Computed values

## Si, N-Au pair (NSi–AuSi), charge -1, Cs symmetry
PBEsol at r²SCAN's lattice results
mean distance from N to 3 Si neighbours (for the defect's N, 64-site cell, one k-point): 1.852 Å